Crystal	Symmetry	Method	Bulk elastic modulus [GPa]	measured
Ba4Ir2CuZn	#187	r2SCAN+rVV10	24	-
wurtz-kesterite Ag2CdSnS4	-	r2SCAN+rVV10	59	-
Y2GeSi	#11	r2SCAN	89	-
AlPO4	#5	r2SCAN	11	AlPO4 (α-quartz type, P3121): bulk modulus 29.3 GPa (298 K, adiabatic, Hill average from single-crystal constants, ultrasonic pulse)
Co5Ga4Al	P4/mmm	r2SCAN	184	-
Sr2Ir2Zn	#71	r2SCAN	81	-
CuMg2TeO6	#1	r2SCAN	141	-
K2SrNb6Cl18	R-3	r2SCAN	24	-